Ge2Si3Sn (space group P3m1, trigonal), ε_[1-100] = -2%, uniaxial by GFN1-xTB (tight binding) => energy relative to the unstrained cell 2.851 meV/atom, uniaxial stress, positive in tension -1.753 GPa
CdO6Zn5 (space group Cm, monoclinic), ε_[001] = -0.8%, uniaxial by DFT-PBEsol => energy relative to the unstrained cell 0.246 meV/atom, uniaxial stress, positive in tension -0.702 GPa